DFT-PBEsol gives MgBe2PN [C2/m] an excess enthalpy over a mechanical mixture of P-3m1 MgBe2N2 and P-3m1 MgBe2P2 of 236.0 meV per atom.